Formula	Space group	System	Method	Remark	Result
HfO2(-111) (monoclinic, hydroxylated, 2.3 terminal OH nm⁻² + 2.3 bridging OH nm⁻²)	-	O atom (in COS; bonded to C, and to Hf of the surface; accepting an H bond from O) of reacted COS (turned into CHO2S (with OH from the slab, on Hf)), adsorbate coverage of 0.76 per nm²	PBEsol ΔSCF on r2SCAN+rVV10 geometries	not checked against measurements; other products may be lower	O 1s BE shift (reference: O attached to C in COS vapor) -2.90 eV
HfO2/SiO2 on a (001)-oriented silicon substrate	-	O atom (bonded to 3 Hf at 1.98 to 2.20 Å; 2.8 Å from the defect's centre; 4.6 Å into the amorphous HfO2 from the SiO2/HfO2 interface nearest the channel's upper face) at an O vacancy (charge 0; 3.5 Å into the amorphous HfO2 from the SiO2/HfO2 interface nearest the channel's upper face) in a stack	HSE06 ΔSCF	atoms' shifts narrowly missed their lab check; one small model of the interface; includes this model's interface dipole	O 1s BE shift vs. the mean BE inside defect-free a-SiO2 on the channel's top surface -2.00 eV
amorphous HfO2 on amorphous InGaZnO4	-	O atom (bonded to 1 O at 1.48 Å and 3 Hf at 2.18 to 2.66 Å; 5.3 Å from the defect's centre; 4.0 Å into the amorphous HfO2 from the interface) at an O vacancy with added 2 F (charge +2; 0.9 Å into the amorphous HfO2 from the interface) in a stack	PBEsol ΔSCF on HSE06 geometries	atoms' shifts narrowly missed their lab check; one small model of the interface; includes a wider rearrangement of the stack; atoms move off their sites; a final state kept from drawing electrons into an empty level	O 1s binding energy shift relative to the average inside the defect-free amorphous HfO2 2.43 eV; initial-state contribution to the O 1s core-level shift relative to the mean line position inside defect-free amorphous HfO2 2.41 eV; final-state term in ΔEB(O 1s), taking the interior mean of the defect-free amorphous HfO2 as zero 0.02 eV
amorphous phase of In-Ga-Zn-O with 3:2:1 cation stoichiometry	-	O atom (neighbours Zn at 2.08 Å (which has 4 O), In at 2.15 Å (6 O), In at 2.18 Å (6 O), In at 2.23 Å (6 O); 2.7 Å from the defect) at an O vacancy (charge +2; the missing O was bonded to 1 Ga and 3 Zn; nearest metals Zn at 2.4 Å, Zn at 2.5 Å, Zn at 2.6 Å, Ga at 2.7 Å and In at 3.1 Å)	LAK ΔSCF on r2SCAN geometries	not checked against measurements; a learned potential made the glass; without the cell's charged background, about 0.2 eV higher per unit of positive charge	oxygen 1s core-level binding energy minus its mean value in the film without defects -0.12 eV
Ga-Zn-O in the amorphous phase (Ga:Zn at. ratio 1:1)	-	O atom (neighbours Ga at 1.82 Å (which has 4 O), Ga at 1.83 Å (4 O), Zn at 1.93 Å (4 O)), quenched, defect-free, sample ID 5	LAK ΔSCF on r2SCAN geometries	not checked against measurements; a learned potential made the glass	oxygen 1s core-level binding energy minus its mean value in the film without defects 0.26 eV
monoclinic HfO2(001) on amorphous SiO2	-	O atom (bonded to 1 Si at 1.60 Å and 1 Hf at 2.00 Å with an angle of 129°; 8.1 Å from the defect's centre; 0.9 Å into the amorphous SiO2 from the other interface) at interstitial H (charge -1; 4.7 Å into the amorphous SiO2 from the interface) in a stack	PBEsol ΔSCF on HSE06 geometries	atoms' shifts narrowly missed their lab check; one small model of the interface; includes this model's interface dipole	shift in the oxygen 1s binding energy from its average in the interior of the monoclinic HfO2 in the structure without the defect -0.09 eV; initial-state O 1s binding-energy shift with respect to the mean peak position inside the monoclinic HfO2 without the defect -0.87 eV; final-state binding-energy shift ΔE_final of O 1s w.r.t. the interior average of pristine monoclinic-phase HfO2 0.78 eV
amorphous In-Ga oxide (In:Ga = 1:5)	-	O atom (neighbours Ga at 1.81 Å (which has 4 O), Ga at 1.84 Å (4 O), Ga at 2.04 Å (3 O); 2.94 Å from the defect) at an O vacancy (charge 0; the missing O was bonded to 4 Ga; nearest metals Ga at 1.5 Å, Ga at 2.0 Å, Ga at 2.3 Å, Ga at 2.4 Å and Ga at 3.3 Å)	LAK ΔSCF on r2SCAN geometries	not checked against measurements; a learned potential made the glass	oxygen 1s core-level binding energy minus its mean value in the film without defects 0.08 eV
bare Pd(111)	-	O atom (bonded to C; O-C 1.17 Å; one of 2 alike) of intact adsorbed Mo(CO)6, coverage 0.95 per nm²	RPBE ΔSCF on r2SCAN+rVV10 geometries	not checked against measurements; at best metastable, as a reacted form is lower	core-level shift (CLS) of O 1s, after addition of the surface's pre-adsorption work function, with respect to O bound to C in the free hexacarbonylmolybdenum(0) molecule -3.21 eV
bixbyite In2O3	Ia-3	Ga on In's site next to W on In's site, charge +3, on the In site with 6 O at 2.13 to 2.23 Å, atom: O with 1 Ga at 2.05 Å, 1 W at 2.10 Å, 2 In at 2.30 to 2.35 Å and 1 O at 2.56 Å, 2.1 Å from the defect	PBEsol ΔSCF on r2SCAN geometries	such values missed their lab check	ΔEB(O 1s) relative to the perfect crystal 1.32 eV
surface-hydroxylated (0001) α-Al2O3 (areal density of bridging OH = 15.3 nm⁻²)	-	O atom (in a molecule with no bond to the surface; bonded to C and Hf; one of 4 alike) of intact adsorbed Hf(OtBu)4, adsorbate coverage of 0.73 per nm²	r2SCAN ΔSCF on r2SCAN+rVV10 geometries	not checked against measurements	core-level O 1s binding-energy shift (relative to O bonded to C and Hf in gaseous Hf(OtBu)4) -0.57 eV; initial-state part of the O 1s shift (relative to O bonded to C and Hf in gaseous Hf(OtBu)4) 0.04 eV; final-state (screening) part of the O 1s shift (relative to O bonded to C and Hf in gaseous Hf(OtBu)4) -0.61 eV
hydroxylated anatase TiO2(001), with 4.7 terminal OH per nm²	-	O atom (bonded to C, and to Ti of the surface; accepting an H bond from O) of intact adsorbed acetylacetone (enol), coverage 0.78 per nm²	PBEsol ΔSCF on r2SCAN+rVV10 geometries	not checked against measurements; the real surface's full reconstruction is left out	core-level shift (CLS) of O 1s with respect to O bound to C in the free acetylacetone molecule 0.28 eV
slab of GaN with SiO2-covered polar faces	-	added O atom (bonded to 4 Ga at 1.98 to 2.22 Å; 1.4 Å into the GaN from the interface at the Ga face (0001) of GaN) at an N vacancy with added O (charge 0; spin moment 1 μB; 1.4 Å into the GaN from the interface at the Ga face (0001) of GaN) in a stack	r2SCAN ΔSCF on HSE06 geometries	atoms' shifts narrowly missed their lab check; one small model of the interface; the mean of any spin-split line; includes this model's interface dipole	O 1s binding energy shift relative to the average inside the defect-free amorphous SiO2 -0.24 eV
orthorhombic Hf0.5Zr0.5O2(100) on amorphous SiO2	-	O atom (bonded to 1 Si at 1.58 Å and 1 Hf at 2.00 Å with an angle of 125°; 3.7 Å from the defect's centre; 0.7 Å into the amorphous SiO2 from the interface) at an O vacancy with added 2 F (charge 0; 0.7 Å into the orthorhombic Hf0.5Zr0.5O2 from the interface) in a stack	HSE06 ΔSCF	atoms' shifts narrowly missed their lab check; one small model of the interface; the alloy is an ordered stand-in; includes this model's interface dipole	O 1s binding-energy shift relative to the defect-free orthorhombic Hf0.5Zr0.5O2 mean line -0.45 eV
clean β-Ga2O3(010) surface	-	O atom (in ClMoO2; bonded to Mo, and to Ga of the surface) of reacted MoO2Cl2 (split into ClMoO2 (on Ga and O) and Cl (on Ga)), adsorbate coverage of 0.73 per nm²	HSE06 ΔSCF on r2SCAN+rVV10 geometries	not checked against measurements; the surface is metastable, as it has a lower form; other products may be lower	O 1s BE shift (reference: O attached to Mo in MoO2Cl2 vapor) -1.41 eV
a-HfO2-coated a-In3GaZn2O8	-	O atom (bonded to 2 Hf at 1.97 to 2.04 Å and 1 Zn at 2.08 Å; 2.5 Å from the defect's centre; 1.6 Å into the amorphous HfO2 from the interface) at interstitial O (charge -2; 0.7 Å into the amorphous HfO2 from the interface) in a stack	PBEsol ΔSCF on HSE06 geometries	atoms' shifts narrowly missed their lab check; one small model of the interface; includes a wider rearrangement of the stack	O 1s binding energy shift relative to the average inside the defect-free amorphous HfO2 -0.90 eV; initial-state contribution to the O 1s core-level shift relative to the mean line position inside defect-free amorphous HfO2 -0.81 eV; final-state term in ΔEB(O 1s), taking the interior mean of the defect-free amorphous HfO2 as zero -0.09 eV
a-ZrO2-coated a-Al2O3	-	O atom (bonded to 3 Zr at 2.04 to 2.09 Å; 2.3 Å from the defect's centre; 4.2 Å into the amorphous ZrO2 from the interface) at interstitial H (charge -1; 2.0 Å into the amorphous ZrO2 from the interface) in a stack	r2SCAN ΔSCF on HSE06 geometries	atoms' shifts narrowly missed their lab check; one small model of the interface	defect-induced shift in the O 1s binding energy of the same atom -0.25 eV